Simulation summary

| compound | symmetry | system | theory | remark | result |
|---|---|---|---|---|---|
| gas-phase dissociative ionization e⁻ + MnCp(CO)(SMe2) → MnCp(CO) + Me2S⁺ + 2 e⁻ | - | - | B2GP-PLYP-D3(BJ)//ωB97X-D3(BJ) | not checked against measurements; spin-contaminated | thermochemical threshold at 0 K 9.33 eV |
| reaction Ni(acac)2* → Ni(acac)* + acac* on Al/Ni-terminated NiAl(110) precovered with 21.9 Ni per nm² | - | 1.64 nm² cell, acac: acetylacetonate | harmonic transition-state theory on r2SCAN+rVV10//rev-vdW-DF2 | the same calculation in rev-vdW-DF2 missed its lab check on clean surfaces' barriers; may include the slab's own magnetism; only an estimate, as no saddle converged; may be too fast, as any rise to the separated fragments isn't counted | log10 of the fraction of gas-phase collisions with the surface that lead to reaction at 300 °C 0.0 |
| cubic wolfram | #223 | vacancy-mediated migration of Sc, on W's site, paired with a vacancy of W | DFT (r2SCAN) | this method missed its lab check on differences between solutes | E_a for diffusion, equilibrium c_v 6.67 eV; activation energy of diffusion at a fixed vacancy concentration 2.91 eV |
| HCOOH(ads) → HCOO(ads) + H(ads) on MeCp-covered Ru(0001) (1.9 MeCp/nm²) | - | 1.59 nm² cell | RPBE//rev-vdW-DF2 | - | intrinsic activation energy of the surface step, from the adsorbed reactant 0.19 eV; E_a of the reverse step, with the products adsorbed apart as the reference 1.24 eV |
| amorphous In-Ga-Zn-O (In:Ga:Zn = 2:1:3) | - | Zn atom (bonded to 5 O; to 4 O without the defect; 4.00 Å from the defect) at an O vacancy (charge 0; the missing O was bonded to 1 Ga and 3 Zn; nearest metals Ga at 1.6 Å, Zn at 1.7 Å, Zn at 1.9 Å, Zn at 2.4 Å and Zn at 3.4 Å) | DFT (r2SCAN) | such values missed their lab check; a learned potential made the glass; the sign means little, as η is near 1 | C_Q (e²qQ/h) of ⁶⁷Zn -8.8 MHz; asymmetry parameter η of the electric field gradient tensor 0.90 |
| hydroxylated h-La2O3(0001) with 10.0 OH nm⁻² | - | Ta atom (in C8H24N4Ta; bonded to 4 N, and to 2 O of the surface) of the adsorbed product of the step O-H* + Ta(NMe2)5 → O-Ta(NMe2)4* + HNMe2, coverage 0.83 per nm² | r2SCAN ΔSCF on r2SCAN+rVV10 geometries | not checked against measurements; one of several forms of this termination; the surface is metastable, as it has a lower form; the product may have lower forms; less sure for a transition metal in a compound | initial-state part of the Ta 4f7/2 shift (relative to Ta bonded to 5 N in gaseous Ta(NMe2)5) -0.24 eV |
| baddeleyite-type hafnium(IV) oxide | - | F–Nb complex (F_i–Nb_Hf), charge -2, spin 1, about C1 symmetry, nucleus: Hf with 7 O at 2.00 to 2.32 Å, 3.8 Å from the atom with the most spin | hybrid DFT (HSE06) | - | ∫(ρ↑ − ρ↓) dV over the atom's Voronoi cell 0.014 electrons; d contribution to the site's PAW-sphere spin magnetisation 0.013 electrons |
| Cu | Fm-3m | V-C pair (V on Cu's site and interstitial C), 108-site supercell, 4.06 Å apart, sharing 1 host neighbour, C beside 6 Cu | DFT (r2SCAN) | not checked against measurements | binding energy (positive for attraction) 0.007 eV |
| amorphous In-Ga-Zn-O (In:Ga:Zn = 1:3:6) | - | O atom (bonded to 1 Ga and 2 Zn; to 1 Ga and 3 Zn without the defect; 3.25 Å from the defect) at two interstitial H from a split H2 (charge 0; as one H on metal and a hydroxyl; the metals nearest to either H are Zn at 1.7 Å, Zn at 1.8 Å, Ga at 2.3 Å, Zn at 2.5 Å and In at 2.7 Å) | HSE06 on r2SCAN geometries | such values missed their lab check; a learned potential made the glass | ¹⁷O C_Q 4.69 MHz |
| α-cristobalite SiO2(101) surface with 4.9 single silanol groups/nm² | - | reaction O-SiH2(SiH3)* + NH3 → O-SiH2(NH2)* + SiH4 (co-reactant's ligand exchange; following O-H* + Si3H8 → O-SiH2(SiH3)* + SiH4; the grafted Si is bonded to one O of the surface), 1.63 nm² cell | transition-state theory on r2SCAN+rVV10 | this method missed its lab check on barriers; a higher saddle may lie on the way | log10(r/s⁻¹) per free site from the gas at 1 Torr and 100 °C -10.3; log10(r/s⁻¹) per free site from the gas at 1 Torr and 200 °C -7.7; log10(r/s⁻¹) per free site from the gas at 1 Torr and 300 °C -6.1; log10(r/s⁻¹) per free site from the gas at 1 Torr and 400 °C -4.9; log10 k for the surface reaction of the adsorbed reactant (k in s⁻¹, 100 °C) -9.8; log10 k for the surface reaction of the adsorbed reactant (k in s⁻¹, 200 °C) -5.3 |
| intermediate of the gas-phase protolysis TaI5 + HN(CH3)2 → Ta(N(CH3)2)I4 + HI | - | singlet, whose only reacting bonds are the old H-N and the new Ta-N | r2SCAN-D4//ωB97X-D3(BJ) | not checked against measurements | H − H(separated reactants) at 298 K 0.1 kJ/mol |
| ZrO2:Y (12.5 cat%) in the monoclinic P21/c phase with compensating V_O on 3.12% of sites | - | clamped to the polar phase's (111) plane at +2% biaxial strain, in its own lowest orientation, one quasi-random Zr28Y4O62 cell | DFT (PBEsol) | not checked against measurements; the polar phase is strongly distorted; a more distorted form of the stress-free polar phase is lower | relative energy with respect to the ferroelectric Pca2_1 film -13.5 meV per formula unit |
| amorphous Ga-Zn-O with Ga:Zn = 1:5 | - | Ga atom (bonded to 4 O; 3.16 Å from the defect) at an O vacancy holding one H (charge -1; as H on metal; the missing O was bonded to 1 Ga and 3 Zn; nearest metals Ga at 1.6 Å, Zn at 1.8 Å, Zn at 2.1 Å, Zn at 2.7 Å and Ga at 3.2 Å) | LAK on r2SCAN geometries | such values missed their lab check; a learned potential made the glass; metals trap two of the electrons, and in HSE06 such forms are almost never as stable as charge +1 | quadrupole interaction constant C_Q of the ⁷¹Ga nucleus 16.5 MHz |
| β-carborundum | - | H–C complex (H_i–C_Si), 3C polytype, charge +1, C3v symmetry, local vibrational mode: the 4th highest of 4, mostly of atoms other than the defect's H and C, in a phonon gap | DFT (r2SCAN) | its lab check passed, but had no case like this | harmonic vibrational wavenumber 663 cm-1; harmonic frequency with ¹³C substituted for ¹²C at the defect C atom 662 cm-1 |
| Ir in place of one Ni atom 0.7 Å below the Si-terminated NiSi2(111) surface | - | - | BEEF-vdW on rescaled rev-vdW-DF2 geometries | the same calculation in rev-vdW-DF2 missed its lab check on pure metals | Ir-for-Ni substitutional energy E_subst (reference states: pure solid Ir, pure ferromagnetic solid Ni) -0.46 eV; energy of segregation from the corresponding site 3.8 Å deep to this site (negative if favorable) 0.19 eV |
| CH3CH(CH3)NCHCH(ads) → CH3CH(CH2)NCHCH(ads) + H(ads) on NiSi(010) (Ni/Si termination, b < a < c) | - | - | harmonic transition-state theory on optB88-vdW//rev-vdW-DF2 | the same calculation in rev-vdW-DF2 missed its lab check on barriers | log10 k_f(200 °C) in s⁻¹ 1.9; log10 k_f(300 °C) in s⁻¹ 3.7; log10 k_f(400 °C) in s⁻¹ 4.9; log10 of the site-normalized backward rate constant in s⁻¹ at unit coverages, 300 °C 0.2 |
| hexagonal boron nitride | - | O–Mg complex (O_N–Mg_B), at the measured lattice, charge 0 | DFT (r2SCAN) | - | Bader charge on a single N atom at 1.9 Å from the defect centre -2.20 e; Bader charge on a single N atom at 2.0 Å from the defect centre -2.20 e; Bader charge on a single B atom at 2.1 Å from the defect centre 2.26 e; Bader charge on a single B atom at 2.2 Å from the defect centre 2.26 e; average net Bader charge of 2 boron atoms at a distance of 2.6 Å from the defect centre 2.21 e; average net Bader charge of 2 nitrogen atoms at a distance of 2.7 Å from the defect centre -2.22 e |
| c-diindium trioxide | - | Ti–C complex (Ti_In–C_O), charge +2, C1 symmetry, local vibrational mode: the 2nd highest of 2, mainly a stretch of Ti-C | DFT (r2SCAN) | its lab check passed, but had no case like this | harmonic vibrational wavenumber 696 cm-1; harmonic frequency with ¹³C substituted for ¹²C at the defect C atom 677 cm-1; harmonic frequency with ⁴⁶Ti substituted for ⁴⁸Ti on one Ti atom 2.00 Å from the defect's C 699 cm-1 |
| aqueous-phase Ge–Ge cleavage reaction of Ge(GeH3)(OH)2-GeH3 (a cluster model for Ge) with F⁻ | - | 6 further explicit waters, etchant at 1 mol/L, an alternative to the lowest path found, direct path with no adduct | PBE0-D3(BJ)/SMD//B3LYP-D4 | this method missed its lab check; ωB97M-V's barriers for Ge and SiGe are far above those from measured etch rates | Gibbs free energy barrier at 25 °C (largest rise from the reactants or any preceding minimum) 110.6 kJ/mol |
| amorphous In-Ga-Zn-O (In:Ga:Zn = 3:1:1) | - | Zn atom (bonded to 4 O; 3.81 Å from the defect) at interstitial H (charge -1; as H on metal; nearest metals In at 1.9 Å, In at 1.9 Å, Ga at 3.2 Å, Ga at 3.3 Å and Ga at 3.3 Å) | HSE06 on r2SCAN geometries | such values missed their lab check; a learned potential made the glass; usually not the lowest form at this charge | C_Q (e²qQ/h) of ⁶⁷Zn 34.1 MHz |
| amorphous In-Ga-Zn-O (In:Ga:Zn = 1:2:1) | - | O atom (neighbours Ga at 1.82 Å (which has 4 O), Ga at 1.94 Å (5 O), In at 2.05 Å (5 O)), defect-free, quenched sample 7 | HSE06 ΔSCF on r2SCAN geometries | not checked against measurements; a learned potential made the glass | ΔE_B(O 1s) with respect to the pristine-film O average -0.14 eV |
| aqueous half-reaction [Ni(NH3)(H2O)5]³⁺ + e⁻ → [Ni(NH3)(H2O)5]²⁺ | - | - | ωB97M-V/SMD//B3LYP-D4 with 12 explicit outer waters | the method's mean absolute error on like measurements is 0.19 V | standard electrode potential vs SHE 2.57 V |
| wurtzite gallium mononitride | #186 | N–Ge complex (N_i–Ge_Ga), net spin 2 μB at charge +2 and 1 μB at charge +1 | HISS | the pair isn't bound at some charges; this method missed its lab check | (2+/+) defect level above the top of the valence band 1.50 eV; (2+/+) defect level below the bottom of the conduction band 2.56 eV |
| (110) surface of GaAs with one OH group bonded to each outermost gallium and one hydrogen atom to each outermost arsenic | - | band of the torsion of OH bonded to Ga (the 2nd highest in wavenumber of 3 such; one mode per cell) at the reacting site after the step O-H* + MoO2Cl2 → O-MoO2Cl* + HCl, 1.4 nm² cell | rev-vdW-DF2 | the product may have lower forms | ω_harm 374 cm-1 |